DFT results

(101) orthorhombic TaNiB surface in #62, spin-paired calculation by DFT (r2SCAN) => WF 4.90 eV
Ga2HfSe4 in R3m by DFT (r2SCAN) => atomic volume 26.0 Å³/atom
(01-13) trigonal Ga23Si2As12P11 surface in #156 by DFT (r2SCAN) (remark: may be polar) => surface energy per unit area 0.88 J/m²
ErCo3Si2 in P63/mmc by DFT (r2SCAN) => atomic volume 13.1 Å³/atom
trigonal ScGaS3 in #158 by r2SCAN+rVV10 => formation energy from the elements -1.48 eV atom⁻¹
(10-13) trigonal GeSb2Br2 surface in #164 by r2SCAN+rVV10 => surface energy per unit area 0.33 J/m²
LiLa3GeS7 in P63, against: water by G₀W₀@r2SCAN => one-shot GW band gap 3.25 eV [experiment: band gap 3.02 eV (hexagonal)]
Li2Sc3Zr5N9 in P2/m by DFT (r2SCAN) => atomic volume 11.4 Å³/atom
monoclinic Ti2Nb3O7(PO4)3 in #13 by DFT (r2SCAN) => magnetization M 0.00 Bohr magnetons per atom
(100) inverse perovskite La3InO surface by RPBE (remark: on the La2O side of (100), next to In and La) => ΔE‡(N2* dissociation, RPBE) 1.30 eV, N2 dissociation TS energy (RPBE) -0.63 eV
NaCl-type ScSb by r2SCAN+rVV10 => magnetization M 0.00 Bohr magnetons per atom
orthorhombic PtSnTe in #61 by r2SCAN+rVV10 => magnetization M 0.00 Bohr magnetons per atom
(11-20) hexagonal Ga2TeSe surface in #186 by r2SCAN+rVV10 => surface energy per unit area 0.69 J/m²
orthorhombic GaVSiO5 in #62 by hybrid DFT (HSE06) => theoretical band gap Eg 3.31 eV
rhombohedral HgGeF6 in #148 by hybrid DFT (HSE06) => theoretical Eg^dir 4.98 eV
tetragonal Mo6Hg in #129 by DFT (r2SCAN) => atomic volume 16.5 Å³/atom
monoclinic MgRu4Al7 in #5 by DFT (r2SCAN) => formation energy from the elements -0.64 eV atom⁻¹
rhombohedral La4PdCu2Si3HCl in #160 by DFT-PBEsol => theoretical band gap Eg 0.00 eV
TiMo3N4 in P63mc by DFT (r2SCAN) => mass per unit volume 8.18 g/cm^3, E_hull (compound itself excluded from the hull) 85 meV atom⁻¹, cohesive energy (E_coh) 5.89 eV atom⁻¹, DOS at EF 0.60 per eV per atom
β-Ag2Te in #14 by DFT (r2SCAN) => shear modulus G 15 GPa, tensile modulus 43 GPa
trigonal K2Mo6Se3S3 in #147 by r2SCAN+rVV10 => weighted surface energy of the Wulff shape 0.42 J/m², relative area of the most exposed facet family in the Wulff construction 82 %, particle flatness (Wulff model) 1, degree of elongation of the equilibrium particle shape 4.02, sphericity of the Wulff shape 0.75, formation energy of a 5-nanometer particle -0.791 eV atom⁻¹
rhombohedral RbTiO2 in #166 by DFT (LDA) => formation energy from the elements -2.60 eV atom⁻¹
tetragonal TlCu2VO5 in #99 by r2SCAN+U+rVV10 => atomic volume 14.4 Å³/atom
orthorhombic Ba3SnSi3Se in #64, spin-paired calculation by r2SCAN+rVV10 => formation energy from the elements -0.98 eV atom⁻¹
tetragonal SmRu2Si2 in #139 by DFT (LDA) => mass per unit volume 8.34 g/cm^3, DOS at EF 0.48 per eV per atom
Sc2Ti2C3 in C2/m by DFT (r2SCAN) => mass per unit volume 3.93 g/cm^3, E_hull (compound itself excluded from the hull) 57 meV atom⁻¹, cohesive energy (E_coh) 6.51 eV atom⁻¹, DOS at EF 0.32 per eV per atom
Ti2CoAl2Si in Cmcm by DFT (r2SCAN) => bulk elastic modulus 148 GPa
hexagonal BeCo3Al8O16 in #186 by r2SCAN+U (remark: the magnetic order is undecided) => largest local moment 2.59 μB, saturation magnetisation μ_0M_s 0.14 T, min(E_non-FM) − EFM -7 meV per magnetic atom
triclinic Rb2MgZn2Si2H10 in #2 by r2SCANh => theoretical Eg^dir 3.17 eV, mass per unit volume 2.46 g/cm^3, E_hull (compound itself excluded from the hull) 21 meV atom⁻¹
Ca2Sc2O5 in Pnma by hybrid DFT (HSE06) => theoretical band gap Eg 5.33 eV
triclinic KMnW2O8 in #2 by r2SCAN+U => shear modulus G 38 GPa, tensile modulus 99 GPa
(001) tetragonal K2Li2Zn3S5 surface in #82 by DFT (r2SCAN) => surface energy per unit area 0.28 J/m²